First-principles data

zinc-blende GaP, Y-on-Ga substitution, charge 0, atom: P with 3 Ga at 2.34 Å and 1 Y at 2.63 Å, 2.6 Å from the defect
functional: HSE06 ΔSCF on r2SCAN geometries
remark: such values missed their lab check, which had only other elements; one k-point can split like atoms by about 0.3 eV
EB(P 2p) − EB(P 2p, perfect crystal): -0.51 eV